First-principles data

NbTaAsP (Imm2), (100)-oriented surface, 5.1 Å thick film | RPBE (remark: doubtful: it includes the strain energy of another functional's geometry) | surface energy per unit area 2.3 J m-2
GeSc2Se2Te2 (Imm2), (100) surface, 5.6 Å film | PBEsol | surface energy per unit area 0.2 J m-2